First-principles data

[PET-OMat-S (machine-learned potential)] tetragonal ordered Sc0.5Al0.5N (001) [I41/amd], 8.4 Å film: surface energy σ = 1.40 J/m²
[PET-OMat-S (machine-learned potential)] Ag2PdSn [Pmmn], (100) surface, 9.2 Å film: surface energy σ = 0.70 J/m²
[AM05] RuVO4 [Cmmm], (100) surface, 13.0 Å film (remark: doubtful: it includes the strain energy of another functional's geometry): surface energy σ = 0.95 J/m²
[GGA-PBEsol] chalcopyrite-type ZnGeP2 (110), 7.7 Å film: surface energy σ = 0.87 J/m²
[GGA-PBE] corundum-type In2O3 [R-3c], (0001) surface, 9.7 Å film (remark: doubtful: it includes the strain energy of another functional's geometry): surface energy σ = 1.12 J/m²
[PET-MAD-S 1.6 (machine-learned potential)] HfZr [R-3m], (10-10) surface, 6.4 Å film: surface energy σ = 1.87 J/m²
[GGA-PBEsol] monoclinic Bi3SbSe2Te4 (010) [Cm], 6.4 Å film: surface energy σ = 0.42 J/m²
[GGA-PBEsol] PbSnSSe [R3m], (11-20) surface, 8.4 Å film: surface energy σ = 0.30 J/m²
[GGA-PBE] cubic CuAl3 (111) [Pm-3m], 11.2 Å film (remark: doubtful: it includes the strain energy of another functional's geometry): surface energy σ = 0.77 J/m²
[GGA-PBEsol] HfZrSe4 [R-3m], (11-20) surface, 7.4 Å film: surface energy σ = 0.45 J/m²
[GGA-PBE] tetragonal Ca3BN3 (110) [P4/mmm], 12.6 Å film: surface energy σ = 0.58 J/m²
[GGA-PBE] tetragonal LaIrSi3 (100) [I4mm], 4.3 Å film (remark: doubtful: it includes the strain energy of another functional's geometry): surface energy σ = 1.30 J/m²
[EAM (force field)] cubic Ag3Pd (111) [Pm-3m], 11.8 Å film: surface energy σ = 1.03 J/m²
[WC] η2-AlCu (100), 11.0 Å film (remark: doubtful: it includes the strain energy of another functional's geometry): surface energy σ = 1.90 J/m²
[SevenNet-l3i5 (machine-learned potential)] trigonal PtNi2 (10-11) [P-3m1], 4.3 Å film: surface energy σ = 1.88 J/m²
[rev-vdW-DF2] bcc Nb (111), 4.8 Å film (remark: doubtful: it includes the strain energy of another functional's geometry): surface energy σ = 2.66 J/m²; vs observed: Nb (Im-3m): mean surface energy 2.1 J/m² (high temperature, near melting point)